We ran DFT-PBEsol on Cs2SeF4Cl2 (I4/m) and found that its volume is 28.4 Å³/atom.

We ran DFT (LDA) on a Mn substitutional on Cu in MgCu2SiS4 (Pmn21) (substituted fraction x = 1/8) and found that its net spin moment of the cell is 4.071 μB and its largest spin moment on one atom is 3.457 μB.

When Ti6MoCo5 (Immm) is calculated with EAM (force field), the lowest optical phonon at the zone centre (negative if imaginary) is 44.19 cm⁻¹.

When KCuTe (P-6m2) is calculated with DFT (LDA), the hole mass (harmonic mean over directions) is 0.235 m_e.

When Mg2HgZnSe4 (I-42m) is calculated with DFT-r2SCAN, the mean electron mass is 0.15 m_e.

We ran vdW-DF-C09 on Nb3Se4(0001) (P63/m) (d_slab = 3.4 Å) (remark: doubtful: it includes the strain energy of another functional's geometry) and found that its surface energy is 0.90 J/m2.

When neutral Y on the Sc site in YScRhPt (P4mm) (32 atoms per supercell) is calculated with DFT-HSE06, the density of states within about 0.4 eV of the Fermi level is 0.434 states/eV per atom.

We ran DFT (LDA) on a two-dimensional (2D) nanosheet of Li2HfCl6 (R-3) (3 layers thick) and found that its ionization energy is 8.51 eV.

We ran DFT-PBEsol on Mn substituting for Ti (14-fold site) in Ti3SiC (Cmcm) (1 in 18) and found that its substitution energy is 1.25 eV.

We ran DFT-HSE06 on Ti5Te4(110) (I4/m) (d_slab = 21.4 Å) and found that its work function is 3.80 eV.

When a Br substitutional on Cl (site 2 of 2) in LiAgPb2Cl6 (R3) (substituted fraction x = 1/18) is calculated with SCAN0, the computed widest gap near the Fermi level is 5.437 eV and the computed gap between filled and empty levels is 5.437 eV.

When MgYNi2Si2(10-10) (P-3m1) (d_slab = 13.9 Å) is calculated with r2SCAN+rVV10, the density of states within about 0.2 eV of the Fermi level is 0.559 states/eV per atom.